Calculated properties

According to transition-state theory on r2SCAN+rVV10, a single adatom of Bi at a step of type A (square microfacet) on Ag(111) (remark: this method missed its lab check on barriers; the prefactor is assumed, and may be tenfold off) has a rate per path of descending the step by exchange (25 °C) of 3.2e+10 s⁻¹.